Simulation summary

1. CdGe2O5 (P-1, triclinic): GGA-PBEsol atomic volume 11.3 A^3/atom
2. L11 PtCu (R-3m), -0.8% biaxial strain in the (10-10) plane: EAM (force field) atomic volume 12.7 A^3/atom